## amorphous SiO2 with 4.1 OH per nm², reaction O-H* + Si(NCO)4 → O-Si(NCO)3* + HNCO at a full inhibitor layer of (dimethylamino)trimethylsilane (bound by SiMe3(NMe2) + H* → SiC3H9* + C2H7N; 2.8 per nm²), 1.45 nm² cell, gas at 10 Pa
transition-state theory on HSE06-D3(BJ)//r2SCAN+rVV10 results
remark: not checked against measurements; one patch of a glass that a learned potential made; the slab has a lower form; with estimated vibrations
log₁₀ of the net reaction rate per surface site (s⁻¹) at 150 °C, side reactions ignored: -27.8
log₁₀ of the net reaction rate per surface site (s⁻¹) at 250 °C, side reactions ignored: -23.2
log₁₀ of the net reaction rate per surface site (s⁻¹) at 350 °C, side reactions ignored: -20.0

## amorphous Ta2O5 surface bearing 4.7 OH groups per nm², reaction [C4H10O3P]* + Ru(tmm)(CO)3 → [C4H10O3P]Ru(tmm)(CO)2* + CO (Ru(tmm)(CO)3 = tricarbonyl(trimethylenemethane)ruthenium) at a full inhibitor layer of butylphosphonic acid (bound by BuPO3H2 + OH* → PC4H10O3* + H2O; 4.7 per nm²), lateral cell area 1.27 nm², under 10 Pa of gas
transition-state theory on ωB97M-V//r2SCAN+rVV10 results
remark: not checked against measurements; one patch of a glass that a learned potential made; the separated products may be too high; the slab has a lower form; with estimated vibrations
Arrhenius-form activation energy for release of the gaseous product from the surface at 250 °C: 0.11 eV
base-10 logarithm of the product desorption rate constant in s⁻¹ at 250 °C: 11.5